DFT results

formula  symmetry  system  method  remark  result
hafnium niobium nitride Hf$_{3}$NbN$_{4}$  R-3m  under biaxial strain of -3% in the (0001) plane  DFT-PBE  -  (0001) out-of-plane strain 2.920 %
ordered NbSe$_{0.25}$Te$_{1.75}$  Pm  -  MACE-MPA-0 (machine-learned potential)  doubtful: it includes the strain energy of another functional's geometry  formation energy per atom -0.49 eV atom⁻¹